| Crystal | System | Theory | Remark | Result |
|---|---|---|---|---|
| reaction Al(CH3)* → Al* + CH3* on Al-terminated RuAl(100) | - | harmonic transition-state theory on optB88-vdW//rev-vdW-DF2 | the same calculation in rev-vdW-DF2 missed its lab check on barriers | log10 of the rate constant of the forward reaction in s⁻¹ at 200 °C 11.5; log10 of the rate constant of the forward reaction in s⁻¹ at 300 °C 11.7; log10 of the rate constant of the forward reaction in s⁻¹ at 400 °C 11.8; log10 of the reverse rate constant in s⁻¹ at 300 °C, per site at unit coverages 8.8 |
| the reaction CH3C(O)O* → CH2C(O)O* + H* on Co(0001) | - | harmonic transition-state theory on rev-vdW-DF2 | this method missed its lab check on barriers | log10 of the rate constant of the forward reaction in s⁻¹ at 200 °C 0.6; log10 of the rate constant of the forward reaction in s⁻¹ at 300 °C 2.5; log10 of the rate constant of the forward reaction in s⁻¹ at 400 °C 3.9; log10 of the reverse rate constant in s⁻¹ at 300 °C, per site at unit coverages 6.7 |
| surface reaction CH3CH2NHCH3* → CH3CHNHCH3* + H* on the Ni-terminated δ-Ni2Si(100) surface (axes b < a < c) | - | harmonic transition-state theory on optB88-vdW//rev-vdW-DF2 | the same calculation in rev-vdW-DF2 missed its lab check on barriers | log10 of the rate constant of the forward reaction in s⁻¹ at 200 °C 1.4; log10 of the rate constant of the forward reaction in s⁻¹ at 300 °C 3.5; log10 of the rate constant of the forward reaction in s⁻¹ at 400 °C 4.9; log10 of the reverse rate constant in s⁻¹ at 300 °C, per site at unit coverages 7.4; reactive sticking coefficient at 300 °C (log10) -0.5 |
| the reaction CH2N* → CH2* + N* on Si-terminated PtSi(011) (axes b < a < c) | - | harmonic transition-state theory on RPBE//rev-vdW-DF2 | the surface itself rearranges; a much lower path may exist | log10 of the rate constant of the forward reaction in s⁻¹ at 200 °C -13.2; log10 of the rate constant of the forward reaction in s⁻¹ at 300 °C -8.7; log10 of the rate constant of the forward reaction in s⁻¹ at 400 °C -5.6 |
| CHCCCH2CHCO* → CHCH2CCCH* + CO* on Rh(211) | - | harmonic transition-state theory on rev-vdW-DF2 | this method missed its lab check on barriers | log10 of the rate constant of the forward reaction in s⁻¹ at 200 °C 8.9; log10 of the rate constant of the forward reaction in s⁻¹ at 300 °C 9.7; log10 of the rate constant of the forward reaction in s⁻¹ at 400 °C 10.2; log10 of the reverse rate constant in s⁻¹ at 300 °C, per site at unit coverages 3.5 |
| Mo(321)-mediated fragmentation of Al(CH3)* into Al* and CH3* | - | harmonic transition-state theory on r2SCAN+rVV10//rev-vdW-DF2 | the same calculation in rev-vdW-DF2 missed its lab check on barriers | log10 of the rate constant of the forward reaction in s⁻¹ at 200 °C 11.3; log10 of the rate constant of the forward reaction in s⁻¹ at 300 °C 11.5; log10 of the rate constant of the forward reaction in s⁻¹ at 400 °C 11.7; log10 of the reverse rate constant in s⁻¹ at 300 °C, per site at unit coverages 7.0 |
| reaction of adsorbed cyclo[C(CHCH3)CHCHCHCH] with adsorbed O to adsorbed cyclo[C(CHCH2)CHCHCHCH] and OH on Ru(0001) | - | harmonic transition-state theory on rev-vdW-DF2 | this method missed its lab check on barriers | lg(kf/s⁻¹) at 200 °C, site-normalised, unit coverages -1.6; lg(kf/s⁻¹) at 300 °C, site-normalised, unit coverages 0.9; lg(kf/s⁻¹) at 400 °C, site-normalised, unit coverages 2.7; log10 of the reverse rate constant in s⁻¹ at 300 °C, per site at unit coverages 3.3 |
| the reaction AlH(CH3)F* → AlHF* + CH3* on Al-terminated γ-TiAl(110) | - | harmonic transition-state theory on optB88-vdW//rev-vdW-DF2 | the same calculation in rev-vdW-DF2 missed its lab check on barriers | log10 of the rate constant of the forward reaction in s⁻¹ at 200 °C 4.4; log10 of the rate constant of the forward reaction in s⁻¹ at 300 °C 5.9; log10 of the rate constant of the forward reaction in s⁻¹ at 400 °C 7.0; log10 of the reverse rate constant in s⁻¹ at 300 °C, per site at unit coverages 9.2; reactive sticking coefficient at 300 °C (log10) 0.0 |
| the reaction Al(CH2CHCH2)(C2H5)2* → Al(CH2CHCH2)(C2H5)* + C2H5* on Al/Ni-terminated NiAl(110) | - | harmonic transition-state theory on RPBE//rev-vdW-DF2 | the reactant is unbound in this method, so this means little | log10 of the rate constant of the forward reaction in s⁻¹ at 200 °C 7.6; log10 of the rate constant of the forward reaction in s⁻¹ at 300 °C 8.4; log10 of the rate constant of the forward reaction in s⁻¹ at 400 °C 8.9 |
| SiClOCH(CH2N(CH3)2)(CH3)* → SiCl* + dmap* on the Ni/Si-terminated NiSi(111) surface | dmap: 1-dimethylamino-2-propoxide | harmonic transition-state theory on optB88-vdW//rev-vdW-DF2 | the same calculation in rev-vdW-DF2 missed its lab check on barriers; the saddle has no imaginary mode on a rigid slab; the barrier may be too low, as DFT didn't follow the whole path | log10 of the rate constant of the forward reaction in s⁻¹ at 200 °C 9.2; log10 of the rate constant of the forward reaction in s⁻¹ at 300 °C 9.8; log10 of the rate constant of the forward reaction in s⁻¹ at 400 °C 10.2; log10 of the reverse rate constant in s⁻¹ at 300 °C, per site at unit coverages 5.5 |
| reaction Ru(Me-amd)(CO)* → Ru(Me-amd)* + CO* on Ru/Si-terminated CsCl-type RuSi(110) | Me-amd: N,N'-dimethylacetamidinate | harmonic transition-state theory on rev-vdW-DF2 | this method missed its lab check on barriers | log10 of the rate constant of the forward reaction in s⁻¹ at 200 °C 3.0; log10 of the rate constant of the forward reaction in s⁻¹ at 300 °C 4.6; log10 of the rate constant of the forward reaction in s⁻¹ at 400 °C 5.8; log10 of the reverse rate constant in s⁻¹ at 300 °C, per site at unit coverages 8.7 |
| decomposition of surface-bound IrF6 to surface-bound IrF5 and F on Ir(111) with 7.8 coadsorbed Si atoms per nm² | 1.03 nm² cell | harmonic transition-state theory on rev-vdW-DF2 | this method missed its lab check on clean surfaces' barriers; the surface itself rearranges; an adsorbed state may be short-lived; it may split as it lands; may be too fast, as any rise to the separated fragments isn't counted; further bonds break past the saddle | log10 of the rate constant of the forward reaction in s⁻¹ at 200 °C 12.5; log10 of the rate constant of the forward reaction in s⁻¹ at 300 °C 12.5; log10 of the rate constant of the forward reaction in s⁻¹ at 400 °C 12.6 |
| surface decomposition of SiH2I* to SiHI* + H* on the Si termination of Mo3Si(110) | - | harmonic transition-state theory on r2SCAN+rVV10//rev-vdW-DF2 | the same calculation in rev-vdW-DF2 missed its lab check on barriers | log10 of the rate constant of the forward reaction in s⁻¹ at 200 °C 11.8; log10 of the rate constant of the forward reaction in s⁻¹ at 300 °C 12.0; log10 of the rate constant of the forward reaction in s⁻¹ at 400 °C 12.1; log10 of the reverse rate constant in s⁻¹ at 300 °C, per site at unit coverages 11.4 |
| the reaction CH3C(CH2)CH3* → CH3C(CH)CH3* + H* on Si-terminated TaSi2(10-12) | - | harmonic transition-state theory on r2SCAN+rVV10//rev-vdW-DF2 | the same calculation in rev-vdW-DF2 missed its lab check on barriers | log10 of the rate constant of the forward reaction in s⁻¹ at 200 °C 5.5; log10 of the rate constant of the forward reaction in s⁻¹ at 300 °C 6.8; log10 of the rate constant of the forward reaction in s⁻¹ at 400 °C 7.8; log10 of the reverse rate constant in s⁻¹ at 300 °C, per site at unit coverages 3.8; reactive sticking coefficient at 300 °C (log10) -1.7 |
| surface decomposition of CH3C(CH2)NH2* to CH3C(CH)NH2* + H* on the Si termination of CoSi2(111) | - | harmonic transition-state theory on optB88-vdW//rev-vdW-DF2 | the same calculation in rev-vdW-DF2 missed its lab check on barriers | log10 of the rate constant of the forward reaction in s⁻¹ at 200 °C 6.4; log10 of the rate constant of the forward reaction in s⁻¹ at 300 °C 7.6; log10 of the rate constant of the forward reaction in s⁻¹ at 400 °C 8.4; log10 of the reverse rate constant in s⁻¹ at 300 °C, per site at unit coverages 6.5; reactive sticking coefficient at 300 °C (log10) -0.3 |
| elementary step Al(CH3CH(CH3)O)I* → CH3CH(CH3)O* + AlI* on Al3Ti(110) (Al termination) | - | harmonic transition-state theory on optB88-vdW//rev-vdW-DF2 | the same calculation in rev-vdW-DF2 missed its lab check on barriers; the saddle has no imaginary mode on a rigid slab | log10 of the rate constant of the forward reaction in s⁻¹ at 200 °C 4.2; log10 of the rate constant of the forward reaction in s⁻¹ at 300 °C 5.7; log10 of the rate constant of the forward reaction in s⁻¹ at 400 °C 6.7; log10 of the reverse rate constant in s⁻¹ at 300 °C, per site at unit coverages 10.2 |
| CH3N(a) → CH2N(a) + H(a) on the Si-terminated (112) face of the tetragonal polymorph of MoSi2 | - | harmonic transition-state theory on r2SCAN+rVV10//rev-vdW-DF2 | the same calculation in rev-vdW-DF2 missed its lab check on barriers; the surface itself rearranges; the barrier may be too low, as DFT didn't follow the whole path | log10 of the rate constant of the forward reaction in s⁻¹ at 200 °C -1.5; log10 of the rate constant of the forward reaction in s⁻¹ at 300 °C 1.0; log10 of the rate constant of the forward reaction in s⁻¹ at 400 °C 2.8; log10 of the reverse rate constant in s⁻¹ at 300 °C, per site at unit coverages 1.9 |
| surface decomposition of SiH3* to SiH2* + H* on the Si termination of NbSi2(10-12) | - | harmonic transition-state theory on rev-vdW-DF2 | this method missed its lab check on barriers | log10 of the rate constant of the forward reaction in s⁻¹ at 200 °C 12.4; log10 of the rate constant of the forward reaction in s⁻¹ at 300 °C 12.5; log10 of the rate constant of the forward reaction in s⁻¹ at 400 °C 12.6; log10 of the reverse rate constant in s⁻¹ at 300 °C, per site at unit coverages 8.8 |
| MoO(NH2)Cl* decomposition to MoO(NH2)* + Cl* over Mo/N-terminated β-Mo2N(001) | - | harmonic transition-state theory on optB88-vdW//rev-vdW-DF2 | the same calculation in rev-vdW-DF2 missed its lab check on barriers | log10 of the rate constant of the forward reaction in s⁻¹ at 200 °C 12.4; log10 of the rate constant of the forward reaction in s⁻¹ at 300 °C 12.5; log10 of the rate constant of the forward reaction in s⁻¹ at 400 °C 12.5; log10 of the reverse rate constant in s⁻¹ at 300 °C, per site at unit coverages 10.0 |
| surface decomposition of Al(CH3)2ClI* to Al(CH3)2Cl* + I* on the Al termination of Al3Ta(110) | - | harmonic transition-state theory on r2SCAN+rVV10//rev-vdW-DF2 | the same calculation in rev-vdW-DF2 missed its lab check on barriers; an earlier saddle may be higher; only an estimate, as no saddle converged | log10 of the rate constant of the forward reaction in s⁻¹ at 200 °C 11.2; log10 of the rate constant of the forward reaction in s⁻¹ at 300 °C 11.2; log10 of the rate constant of the forward reaction in s⁻¹ at 400 °C 11.2; log10 of the reverse rate constant in s⁻¹ at 300 °C, per site at unit coverages 7.5 |
| the reaction TiH* → Ti* + H* on N/Ti-terminated TiN(100) | - | harmonic transition-state theory on r2SCAN+rVV10//rev-vdW-DF2 | the same calculation in rev-vdW-DF2 missed its lab check on barriers | log10 of the rate constant of the forward reaction in s⁻¹ at 200 °C -0.1; log10 of the rate constant of the forward reaction in s⁻¹ at 300 °C 2.1; log10 of the rate constant of the forward reaction in s⁻¹ at 400 °C 3.7; log10 of the reverse rate constant in s⁻¹ at 300 °C, per site at unit coverages 11.7 |
| dissociation of adsorbed AlH2I into adsorbed AlH2 and I on Cu(111) | - | harmonic transition-state theory on r2SCAN+rVV10//rev-vdW-DF2 | the same calculation in rev-vdW-DF2 missed its lab check on barriers | log10 of the rate constant of the forward reaction in s⁻¹ at 200 °C 12.4; log10 of the rate constant of the forward reaction in s⁻¹ at 300 °C 12.4; log10 of the rate constant of the forward reaction in s⁻¹ at 400 °C 12.5; log10 of the reverse rate constant in s⁻¹ at 300 °C, per site at unit coverages 12.2; reactive sticking coefficient at 300 °C (log10) 0.0 |
| reaction Cu(dmap)2* → Cu(CH3N(CH3)CH2C(CH3)O)(dmap)* + H* on Al-terminated θ-CuAl2(001) | dmap: 1-dimethylamino-2-propoxide | harmonic transition-state theory on RPBE//rev-vdW-DF2 | the barrier may be too low, as DFT didn't follow the whole path | log10 of the rate constant of the forward reaction in s⁻¹ at 200 °C 0.8; log10 of the rate constant of the forward reaction in s⁻¹ at 300 °C 3.1; log10 of the rate constant of the forward reaction in s⁻¹ at 400 °C 4.7; reactive sticking coefficient at 300 °C (log10) 0.0 |
| the reaction CHNH2* → CNH2* + H* on Si-terminated MnP-type RhSi(011) (axes b < a < c) | - | harmonic transition-state theory on RPBE//rev-vdW-DF2 | - | log10 of the rate constant of the forward reaction in s⁻¹ at 200 °C -2.2; log10 of the rate constant of the forward reaction in s⁻¹ at 300 °C 0.4; log10 of the rate constant of the forward reaction in s⁻¹ at 400 °C 2.2; log10 of the reverse rate constant in s⁻¹ at 300 °C, per site at unit coverages 5.1 |